DFT results

[r²SCAN] Sc4Ge3 (I-43d), (100) surface (remark: on the second side of (100), C next to Sc, H to Ge and Sc): dissociation barrier of adsorbed CH4 (r2SCAN) = 1.11 eV, Ea(CH4(g) dissociative adsorption, r2SCAN) = 0.695 eV, energy of dissociatively adsorbed CH4 with adjacent fragments, using the r²SCAN functional = 0.07 eV, transition-state (TS) energy for CH4 splitting at the r2SCAN level = 0.69 eV
[r²SCAN] (110) Y12Ni6Bi surface (No. 204) (remark: on (110), C next to Y, H to Ni and Y): dissociation barrier of adsorbed CH4 (r2SCAN) = 0.75 eV, Ea(CH4(g) dissociative adsorption, r2SCAN) = 0.56 eV, energy of dissociatively adsorbed CH4 with adjacent fragments, using the r²SCAN functional = -1.30 eV, transition-state (TS) energy for CH4 splitting at the r2SCAN level = 0.56 eV
[r²SCAN] (010) Y2Cu3 surface (No. 63) (remark: on (010), C next to Y, H to Cu and Y): dissociation barrier of adsorbed CH4 (r2SCAN) = 0.84 eV, Ea(CH4(g) dissociative adsorption, r2SCAN) = 0.724 eV, energy of dissociatively adsorbed CH4 with adjacent fragments, using the r²SCAN functional = -0.68 eV, transition-state (TS) energy for CH4 splitting at the r2SCAN level = 0.72 eV
[r²SCAN] (110) In2GeS surface (No. 122) (remark: on (110), C next to In, H to Ge): dissociation barrier of adsorbed CH4 (r2SCAN) = 1.56 eV, Ea(CH4(g) dissociative adsorption, r2SCAN) = 1.457 eV, energy of dissociatively adsorbed CH4 with adjacent fragments, using the r²SCAN functional = 0.16 eV, transition-state (TS) energy for CH4 splitting at the r2SCAN level = 1.46 eV
[r²SCAN] (001) SrCaGe surface (No. 62) (remark: on (001), C next to Ca and Sr, H to Ca, Ge and Sr): dissociation barrier of adsorbed CH4 (r2SCAN) = 1.01 eV, Ea(CH4(g) dissociative adsorption, r2SCAN) = 0.878 eV, transition-state (TS) energy for CH4 splitting at the r2SCAN level = 0.88 eV
[r²SCAN] (001) DyFe2Al2B surface (No. 123) (remark: on (001), next to Dy): dissociation barrier of adsorbed CH4 (r2SCAN) = 0.73 eV, Ea(CH4(g) dissociative adsorption, r2SCAN) = 0.45 eV, transition-state (TS) energy for CH4 splitting at the r2SCAN level = 0.45 eV
[r²SCAN] (0001) C14 HfAl2 surface (No. 194) (remark: on the Hf side of (0001), next to Hf): dissociation barrier of adsorbed CH4 (r2SCAN) = 0.85 eV, Ea(CH4(g) dissociative adsorption, r2SCAN) = 0.534 eV, energy of dissociatively adsorbed CH4 with adjacent fragments, using the r²SCAN functional = -0.45 eV, transition-state (TS) energy for CH4 splitting at the r2SCAN level = 0.53 eV